DFT results

PdTeIBr in P21/m; DFT (LDA) (remark: doubtful: it includes the strain energy of another functional's geometry); mixing enthalpy with respect to P21/m PdTeI2 and P21/m PdTeBr2 11.91 meV/atom
ordered PdTeI1.5Br0.5 in Pm; DFT-PBEsol (remark: doubtful: it includes the strain energy of another functional's geometry); mixing enthalpy with respect to P21/m PdTeI2 and P21/m PdTeBr2 10.10 meV/atom